Task: estimate the r2SCAN+rVV10 result for triclinic AuScF$_{6}$ (P$\bar{1}$).
Answer: shear modulus 14.1 GPa and Young's modulus 35.7 GPa

Task: estimate the DFT-HSE06 result for orthorhombic K$_{2}$PdP$_{2}$ (Cmcm).
Answer: magnetic moment 0.00 μB/atom